DFT results

formula, symmetry, system, method, remark, result
rhombohedral Co3Ga3Ge, R-3m, "V_{Ge}[0], 28-atom cell", PBEsol+DMFT, -, largest lasting moment of a d shell in the paramagnet 0.262 μB; largest instantaneous moment of a d shell 1.375 μB
chalcopyrite silver aluminium telluride, -, "Cr_{Al}, 1 in 10", PBEsol+DMFT, -, largest lasting moment of a d shell in the paramagnet 3.911 μB; largest instantaneous moment of a d shell 4.063 μB
NbSn, Cmcm, -, PBEsol+DMFT, -, largest lasting moment of a d shell in the paramagnet 0.098 μB; largest instantaneous moment of a d shell 1.762 μB; mass enhancement of the quasiparticles 1.113
orthorhombic BaNiZnGe2, F222, -, PBEsol+DMFT, -, largest lasting moment of a d shell in the paramagnet 0.090 μB; largest instantaneous moment of a d shell 0.972 μB; mass enhancement of the quasiparticles 1.197
tetragonal Ta2Mo, P4/nmm, -, PBEsol+DMFT, -, largest lasting moment of a d shell in the paramagnet 0.083 μB; largest instantaneous moment of a d shell 1.744 μB; mass enhancement of the quasiparticles 1.023
hexagonal MnCoGe, P63/mmc, "(10-10) facet, 3.5 Å film", PBEsol+DMFT, -, largest lasting moment of a d shell in the paramagnet 3.349 μB; largest instantaneous moment of a d shell 3.546 μB
Pd2P, Fm-3m, "(111) surface, 9.8 Å film", PBEsol+DMFT, -, largest lasting moment of a d shell in the paramagnet 0.025 μB; largest instantaneous moment of a d shell 0.807 μB; mass enhancement of the quasiparticles 1.037
rhombohedral ordered Ta1.5Nb1.5Pt, R32, -, PBEsol+DMFT, -, largest lasting moment of a d shell in the paramagnet 0.150 μB; largest instantaneous moment of a d shell 1.732 μB; mass enhancement of the quasiparticles 1.068
cubic FeZn6, Fm-3m, "Co_{Fe}, 1 in 4", PBEsol+DMFT, -, largest lasting moment of a d shell in the paramagnet 0.491 μB; largest instantaneous moment of a d shell 1.733 μB
tetragonal La2Ir4CoAs3, P-4m2, "As_{Ir}[0] (site 1 of 3), 30-atom cell", PBEsol+DMFT, -, largest lasting moment of a d shell in the paramagnet 1.369 μB; largest instantaneous moment of a d shell 1.786 μB
tetragonal TaMnGa2, P4/mmm, -, PBEsol+DMFT, -, largest lasting moment of a d shell in the paramagnet 3.090 μB; largest instantaneous moment of a d shell 3.336 μB
Ta2VN3, P-6m2, "neutral B interstitial, 24-atom cell", PBEsol+DMFT, -, largest lasting moment of a d shell in the paramagnet 0.156 μB; largest instantaneous moment of a d shell 1.698 μB
trigonal CoRe2O8, P-3m1, "atomically thin sheet, 2 layers", PBEsol+DMFT, -, largest lasting moment of a d shell in the paramagnet 2.782 μB; largest instantaneous moment of a d shell 2.836 μB
monoclinic CoPd2, C2/m, "(100) facet, 9.7 Å film", PBEsol+DMFT, -, largest lasting moment of a d shell in the paramagnet 1.848 μB; largest instantaneous moment of a d shell 2.009 μB; mass enhancement of the quasiparticles 4.070
trigonal Cr2NbMoN4, P3m1, "V_{Cr}[0] (site 2 of 2), 32-atom cell", PBEsol+DMFT, -, largest lasting moment of a d shell in the paramagnet 2.017 μB; largest instantaneous moment of a d shell 2.547 μB
NaH3Co2Mo2O10, C2/m, "Ga substituting for Co, 1 in 4", PBEsol+DMFT, -, largest lasting moment of a d shell in the paramagnet 2.861 μB; largest instantaneous moment of a d shell 2.890 μB
hexagonal manganese(II) selenide (MnSe), P63/mmc, "(11-20) facet, 9.4 Å film", PBEsol+DMFT, not the ground state, largest lasting moment of a d shell in the paramagnet 4.154 μB; largest instantaneous moment of a d shell 4.232 μB
orthorhombic NaCoF3, Pnma, -, PBEsol+DMFT, not the ground state, largest lasting moment of a d shell in the paramagnet 2.926 μB; largest instantaneous moment of a d shell 2.938 μB
tetragonal Mo2CrPtN, P4/mmm, -, PBEsol+DMFT, -, largest lasting moment of a d shell in the paramagnet 1.172 μB; largest instantaneous moment of a d shell 2.362 μB
tetragonal Ti2CoCu, P4mm, "Sc_{Ti} (next to 2 Co, 4 Cu and 8 Ti), 1 in 16", PBEsol+DMFT, -, largest lasting moment of a d shell in the paramagnet 0.570 μB; largest instantaneous moment of a d shell 1.679 μB
tetragonal MnNi5P, P4/mmm, "Cu_{Ni} (11-fold site), 1 in 20", PBEsol+DMFT, -, largest lasting moment of a d shell in the paramagnet 3.687 μB; largest instantaneous moment of a d shell 3.817 μB
B2 rhodium aluminide, Pm-3m, "Re_{Rh}, 1 in 16", PBEsol+DMFT, -, largest lasting moment of a d shell in the paramagnet 0.016 μB; largest instantaneous moment of a d shell 1.123 μB
triclinic Cd4FeOTeSe3, P1, -, PBEsol+DMFT, -, largest lasting moment of a d shell in the paramagnet 3.359 μB; largest instantaneous moment of a d shell 3.423 μB
trigonal MgTa3Fe8, P3m1, "V_{Ta}[0] (next to 12 Fe, 1 Mg and 3 Ta), 36-atom cell", PBEsol+DMFT, -, largest lasting moment of a d shell in the paramagnet 0.868 μB; largest instantaneous moment of a d shell 1.946 μB
monoclinic NiSnTe4, P2/m, -, PBEsol+DMFT, -, largest lasting moment of a d shell in the paramagnet 0.082 μB; largest instantaneous moment of a d shell 1.014 μB
trigonal NbW3Se5Te3, P3m1, "Li_{i}[0], 36-atom cell", PBEsol+DMFT, -, largest lasting moment of a d shell in the paramagnet 0.206 μB; largest instantaneous moment of a d shell 1.749 μB
Ir5Co, P-62m, "(10-10) surface, 8.1 Å film", PBEsol+DMFT, not the ground state, largest lasting moment of a d shell in the paramagnet 0.507 μB; largest instantaneous moment of a d shell 1.574 μB; mass enhancement of the quasiparticles 1.191
rhombohedral BiInNi2O6, R3, "V_{In}[0], 40-atom cell", PBEsol+DMFT, -, largest lasting moment of a d shell in the paramagnet 1.533 μB; largest instantaneous moment of a d shell 1.729 μB
cubic Fe3Pt, Pm-3n, -, PBEsol+DMFT, -, largest lasting moment of a d shell in the paramagnet 2.250 μB; largest instantaneous moment of a d shell 2.612 μB
tetragonal La2FeZnC, P4/mmm, "In_{Zn}, 1 in 6", PBEsol+DMFT, -, largest lasting moment of a d shell in the paramagnet 0.742 μB; largest instantaneous moment of a d shell 1.950 μB
TiAl5, C2/m, "(010) surface, 4.3 Å film", PBEsol+DMFT, -, largest lasting moment of a d shell in the paramagnet 0.139 μB; largest instantaneous moment of a d shell 1.649 μB; mass enhancement of the quasiparticles 1.090
tetragonal Fe2PtPdSi2, P4mm, -, PBEsol+DMFT, -, largest lasting moment of a d shell in the paramagnet 1.481 μB; largest instantaneous moment of a d shell 2.128 μB